First-principles data

Compound  Symmetry  System  Theory  Remark  Result
TlAlBr4  C2/m  -  vdW-DF-cx  doubtful  directionally averaged hole effective mass (harmonic mean) 1.216 m_e
LiFeVO4  Cmcm  -  LDA  -  net magnetic moment μ 0.57 μB/atom
Ta2O5  Cmmm  V_Ta[0] center, 28-site supercell  PBEsol  doubtful: the moment doesn't fit the electron count, so bands are partly filled on this k-mesh  net magnetic moment of the simulation cell (spin only) 2.008 μ_B; largest atomic spin magnetic moment 0.829 μ_B
MgTa2O6  Pmn21  P substituting for O (site 4 of 4), 1 in 24  PBEsol  -  lattice constant a 7.609 angstrom; lattice parameter b 5.523 angstrom; unit-cell edge length c 5.141 angstrom; mean dopant-site bond length (CN = 2) 2.454 angstrom; change in average atomic volume 1.872 %